Q: What does HSEsol give for rock-salt BaPo?
A: The atomic volume is 44.7 Å^3/atom.